Simulation summary

PBE+D3(BJ) run on BiSb5Te6 (P3m1, trigonal), +2.4% biaxial strain in the (0001) plane finished: total energy per atom referenced to zero strain = 7.991 meV/atom, average in-plane normal stress (+ tensile, − compressive) = 1.637 GPa
GGA-PBE run on ordered SnGe1.5Si0.5N4 (Pm, monoclinic), +2% biaxial strain in the (001) plane finished: volume = 14.0 Å³/atom
LDA (VWN) run on Al2MgO6Si (P-3m1, trigonal), +3% biaxial strain in the (0001) plane finished: reciprocal of the direction-averaged inverse hole effective mass = 1.280 m0
PET-OMAD-S (machine-learned potential) run on N2SnZn (Ima2, orthorhombic) finished: bulk modulus B_0 = 139 GPa